Simulation summary

SnAg2BaGe (P4/nmm) by DFT (r2SCAN) -> interband ε2 (0.5 eV) 38, interband ε2 (0.75 eV) 28, interband ε2 (1 eV) 26, interband ε2 (1.25 eV) 19, interband ε2 (1.5 eV) 10, interband ε2 (2 eV) 7.2
C14H20FNOS (P21) by r2SCAN+rVV10 -> electrons per atom (filled shells, C 2p) 2.9, band centre from the valence band top (filled shells, C 2p) -4.85 eV, electrons per atom (filled shells, H 1s) 0.7, band centre from the valence band top (filled shells, H 1s) -5.06 eV, electrons per atom (filled shells, O 2p) 4.8, band centre from the valence band top (filled shells, O 2p) -2.79 eV
Na2MgPb (P63/mmc) by DFT (r2SCAN) -> nearest neighbours (Mg–Pb) 2.94 Å, nearest neighbours (Na–Pb) 3.35 Å
SnMnBaF6 (P3) by r2SCAN+U -> electron density of states mass 1.8 m_e, effective density of conduction states at 300 K 6e+19 per cm³, distance to the next conduction band of its spin 0.44 eV, hole mass 29 m_e, hole density of states mass 22 m_e, effective density of valence states at 300 K 2.7e+21 per cm³